Simulation summary

TiN (#225), (2 1 0) facet, 16.1 Å thick slab, relaxed (1×1) surface cell, cleaved between planes 0.95 Å apart, both surfaces terminated by Ti and N, Ti atom 1.07 Å below the topmost atom by DFT-r2SCAN (remark: r2SCAN probably overstates the clean faces' magnetism) => outward displacement from the ideal bulk position -0.12 Å, displacement parallel to the surface from the ideal bulk site 0.10 Å, QTAIM atomic charge 1.74 e, shortest titanium-nitrogen distance 1.972 Å
NiAl (#221), step edge parallel to [11̄1] between (110) terraces, 8-fold coordinated Al atom (neighbors within 2.98 Å) on the stepped (5 4 1̄) surface with 10.5 Å wide terraces and unreconstructed single-layer steps by DFT-PBEsol => outward displacement from the bulk position normal to the vicinal surface -0.07 Å, mean signed deviation of bond lengths from their bulk values -0.7 %
Cu (#225), (1 1 1) facet, slab thickness 16.5 Å, 1×1 surface unit cell, geometry optimized, interplanar distance at the cut 2.06 Å, uppermost Cu atom by DFT-r2SCAN => outward displacement from the ideal bulk position -0.04 Å, displacement parallel to the surface from the ideal bulk site 0.00 Å, QTAIM atomic charge -0.03 e, nearest-neighbor Cu-Cu distance 2.511 Å
CoSi2, B step (close-packed, with a triangular microfacet) on the (111) surface, fluorite structure, unreconstructed, terrace ending in a whole Si-Co-Si layer, one layer high, from the vicinal (331) surface with terraces 7.6 Å wide, lowest-energy edge termination in PBEsol at midway chemical potentials, whose least coordinated atom is Co with 6 neighbours, stoichiometric, for the Co atom with 6 neighbours within 2.76 Å by DFT-PBEsol => outward displacement from the bulk position normal to the vicinal surface 0.00 Å, mean signed deviation of bond lengths from their bulk values -0.2 %, ε_d − E_F (occupied states only) -1.95 eV